Computed values

When the reaction O-H* + MoF6 → O-MoF5* + HF at a full inhibitor layer of acetylacetone (enol) (bound by Hacac → C5H7O2* + H*; 0.7 per nm²) on amorphous SiO2 with 4.1 OH/nm² (1.45 nm² slab cell, gas phase at 10 Pa) is calculated with transition-state theory on optB88-vdW//r²SCAN+rVV10 (remark: not checked against measurements; one patch of a glass that a learned potential made; the slab has a lower form; with estimated vibrations), the Arrhenius activation energy of the reaction from the adsorbed state (400 °C) is 0.90 eV, the log10 of the rate constant of the reaction from the adsorbed state in s⁻¹ (400 °C) is 5.7, the log10 of the reverse rate constant in s⁻¹ (400 °C) is 7.7, the Arrhenius activation energy of desorption of the gaseous product (400 °C) is 0.31 eV, the log10 of the rate constant of desorption of the gaseous product in s⁻¹ (400 °C) is 12.8 and the log10 of the reaction probability per collision (400 °C) is -4.4.